Computed values

1. orthorhombic NbPdSi (No. 62): r²SCAN electron phonon coupling lambda 0.55, three lowest branches share of lambda 17 %, superconducting temperature 2.2 K, superconducting temperature anisotropic 2.3 K, superconducting temperature by McMillan's formula 2.4 K, superconducting temperature by Allen and Dynes formula 2.4 K
2. GdNiAl (P-62m): PBEsol electron phonon coupling lambda (carriers by spin, minority) 0.42, transport electron phonon coupling (carriers by spin, minority) 0.42
3. cubic TiW<sub>7</sub> (No. 229): r²SCAN electron phonon coupling lambda 0.17, three lowest branches share of lambda 15 %, superconducting temperature 0.00 K, superconducting temperature anisotropic 0.00 K, Sommerfeld coefficient with phonon enhancement 7.4 mJ/(K² mol of formula units), states of both spins at Fermi level 0.33 per eV per atom
4. orthorhombic CaAu (No. 63): r²SCAN electron phonon coupling lambda 0.35, three lowest branches share of lambda 43 %, superconducting temperature 0.00 K, superconducting temperature anisotropic 0.00 K, Sommerfeld coefficient with phonon enhancement 4.3 mJ/(K² mol of formula units), states of both spins at Fermi level 0.68 per eV per atom
5. monoclinic Sr<sub>2</sub>Mg<sub>3</sub>Pd<sub>2</sub> (No. 12): r²SCAN electron phonon coupling lambda 0.27, three lowest branches share of lambda 31 %, superconducting temperature 0.00 K, superconducting temperature anisotropic 0.00 K, Sommerfeld coefficient with phonon enhancement 11 mJ/(K² mol of formula units), states of both spins at Fermi level 0.53 per eV per atom
6. rhombohedral Sr<sub>5</sub>Al<sub>9</sub> (No. 166): r²SCAN electron phonon coupling lambda 0.34, three lowest branches share of lambda 6 %, superconducting temperature 0.00 K, superconducting temperature anisotropic 0.00 K, Sommerfeld coefficient with phonon enhancement 17 mJ/(K² mol of formula units), states of both spins at Fermi level 0.38 per eV per atom
7. orthorhombic LaMg<sub>2</sub>Pd (No. 63): r²SCAN electron phonon coupling lambda 0.40, three lowest branches share of lambda 29 %, superconducting temperature 0.19 K, superconducting temperature anisotropic 0.24 K, superconducting temperature by McMillan's formula 0.22 K, superconducting temperature by Allen and Dynes formula 0.23 K
8. orthorhombic TiGe (No. 63): r²SCAN electron phonon coupling lambda 0.31, three lowest branches share of lambda 37 %, superconducting temperature 0.00 K, superconducting temperature anisotropic 0.00 K, Sommerfeld coefficient with phonon enhancement 2.9 mJ/(K² mol of formula units), states of both spins at Fermi level 0.46 per eV per atom
9. Pd5AgP (P4/mmm): r²SCAN electron phonon coupling lambda 0.21, three lowest branches share of lambda 29 %, superconducting temperature 0.00 K, superconducting temperature anisotropic 0.00 K, Sommerfeld coefficient with phonon enhancement 7.5 mJ/(K² mol of formula units), states of both spins at Fermi level 0.38 per eV per atom
10. cubic Ho<sub>4</sub>PdGa<sub>12</sub> (No. 229): r²SCAN electron phonon coupling lambda 0.30, three lowest branches share of lambda 15 %, superconducting temperature without 4f moments 0.00 K, superconducting temperature anisotropic without 4f moments 0.00 K, Sommerfeld coefficient with phonon enhancement 11 mJ/(K² mol of formula units), states of both spins at Fermi level 0.20 per eV per atom
11. monoclinic CuAl (No. 11): r²SCAN electron phonon coupling lambda 0.23, three lowest branches share of lambda 27 %, superconducting temperature 0.00 K, superconducting temperature anisotropic 0.00 K, Sommerfeld coefficient with phonon enhancement 1.2 mJ/(K² mol of formula units), states of both spins at Fermi level 0.21 per eV per atom
12. tetragonal DyZn<sub>12</sub> (No. 139): r²SCAN electron phonon coupling lambda 0.28, three lowest branches share of lambda 20 %, superconducting temperature without 4f moments 0.00 K, superconducting temperature anisotropic without 4f moments 0.00 K, Sommerfeld coefficient with phonon enhancement 6.7 mJ/(K² mol of formula units), states of both spins at Fermi level 0.17 per eV per atom
13. Co2FeGa (P4/mmm): PBEsol electron phonon coupling lambda (carriers by spin, minority) 0.11, transport electron phonon coupling (carriers by spin, minority) 0.13
14. orthorhombic Sr<sub>4</sub>Rh (No. 64): r²SCAN electron phonon coupling lambda 0.12, three lowest branches share of lambda 19 %, superconducting temperature 0.00 K, superconducting temperature anisotropic 0.00 K, Sommerfeld coefficient with phonon enhancement 9.0 mJ/(K² mol of formula units), states of both spins at Fermi level 0.68 per eV per atom
15. Zr2Ni21B6 (Fm-3m): r²SCAN electron phonon coupling lambda 0.25, three lowest branches share of lambda 6 %, superconducting temperature 0.00 K, superconducting temperature anisotropic 0.00 K, Sommerfeld coefficient with phonon enhancement 60 mJ/(K² mol of formula units), states of both spins at Fermi level 0.70 per eV per atom
16. hexagonal CaPt<sub>5</sub> (No. 191): r²SCAN electron phonon coupling lambda 0.36, three lowest branches share of lambda 36 %, superconducting temperature 0.00 K, superconducting temperature anisotropic 0.15 K, Sommerfeld coefficient with phonon enhancement 9.7 mJ/(K² mol of formula units), states of both spins at Fermi level 0.50 per eV per atom
17. tetragonal yttrium nickel borocarbide (No. 139): r²SCAN electron phonon coupling lambda 0.75, three lowest branches share of lambda 41 %, superconducting temperature 8.6 K, superconducting temperature anisotropic 15 K, superconducting temperature by McMillan's formula 9.7 K, superconducting temperature by Allen and Dynes formula 10 K; vs measured: superconducting temperature = 15.6 K (point-contact Andreev reflection)
18. TaMn2B4 (Immm): PBEsol electron phonon coupling lambda (carriers by spin, minority) 0.41, transport electron phonon coupling (carriers by spin, minority) 0.40
19. 3R-calcium digermanide (No. 166): r²SCAN electron phonon coupling lambda 0.12, three lowest branches share of lambda 62 %, superconducting temperature 0.00 K, superconducting temperature anisotropic 0.00 K, Sommerfeld coefficient with phonon enhancement 1.3 mJ/(K² mol of formula units), states of both spins at Fermi level 0.16 per eV per atom
20. orthorhombic GdGa (No. 63): PBEsol electron phonon coupling lambda (carriers by spin, minority) 0.46, transport electron phonon coupling (carriers by spin, minority) 0.48
21. ThPtIn (P-62m): PBEsol+SOC electron phonon coupling lambda 0.38, three lowest branches share of lambda 38 %, superconducting temperature 0.00 K, superconducting temperature anisotropic 0.18 K, Sommerfeld coefficient with phonon enhancement 4.9 mJ/(K² mol of formula units), states of both spins at Fermi level 0.51 per eV per atom
22. cubic Co<sub>3</sub>NiSi<sub>8</sub> (No. 221): r²SCAN electron phonon coupling lambda 0.30, three lowest branches share of lambda 21 %, superconducting temperature 0.00 K, superconducting temperature anisotropic 0.00 K, Sommerfeld coefficient with phonon enhancement 8.7 mJ/(K² mol of formula units), states of both spins at Fermi level 0.24 per eV per atom
23. cubic perovskite ScRh<sub>3</sub>B: r²SCAN electron phonon coupling lambda 0.32, three lowest branches share of lambda 40 %, superconducting temperature 0.00 K, superconducting temperature anisotropic 0.00 K, Sommerfeld coefficient with phonon enhancement 11 mJ/(K² mol of formula units), states of both spins at Fermi level 0.68 per eV per atom
24. Sc2Ni3Si (P63/mmc): r²SCAN electron phonon coupling lambda 0.21, three lowest branches share of lambda 13 %, superconducting temperature 0.00 K, superconducting temperature anisotropic 0.00 K, Sommerfeld coefficient with phonon enhancement 7.3 mJ/(K² mol of formula units), states of both spins at Fermi level 0.43 per eV per atom